First-principles data

Compound	Symmetry	System	Functional	Remark	Result
cubic GaAs	#216	O_As at the (111) extrinsic stacking fault, charge state +1, relative to its bulk site on the lower-energy side of the polar fault	r²SCAN (VASP)	not checked against measurements; uncertain by about 0.005 eV from the potential step across the fault	site energy at 1.2 Å from the fault center toward the cation face (cubic stacking) 0.021 eV; relative energy of the site in a hexagonally stacked layer 2.0 Å from the fault centre towards the anion-terminated face -0.049 eV; E_seg (hexagonal stacking, 4.5 Å from the fault midplane toward the cation face) -0.048 eV; E_site (cubic stacking, 5.3 Å from the fault midplane toward the anion face) 0.011 eV; E_site (cubic stacking, 8.6 Å from the fault midplane toward the anion face) 0.002 eV
Ge	Fd-3m	Se on Ge's site at the intrinsic stacking fault on (111), charge 0, relative to its site in the bulk	HSE06 on r²SCAN geometries (VASP)	not checked against measurements; the reference site may not be converged	site energy at 0.4 Å from the fault center (hexagonal stacking) -0.306 eV; site energy at 2.9 Å from the fault center (hexagonal stacking) -0.056 eV
cubic Si	#227	Bi_Si at the (111) intrinsic stacking fault, 0 charge state, dopant plus its carrier as at high doping levels, with respect to its bulk site	PBEsol on rescaled r²SCAN geometries (VASP)	not checked against measurements	site energy at 0.4 Å from the fault center (hexagonal stacking) -0.097 eV; site energy at 2.8 Å from the fault center (hexagonal stacking) -0.027 eV
hexagonal SiC	#186	Ti_Si at a single Shockley stacking fault (1SSF) of type (3,1) on (0001), polytype: 4H, Zhdanov order: towards the Si face, charge: 0, reference: same defect at the cubic site in bulk	HSE06 on r²SCAN geometries (VASP)	not checked against measurements	E_site (cubic stacking, 0.9 Å from the fault midplane toward the anion face) 0.093 eV; E_seg (hexagonal stacking, 1.6 Å from the fault midplane toward the cation face) 0.072 eV; E_seg (hexagonal stacking, 4.1 Å from the fault midplane toward the cation face) -0.015 eV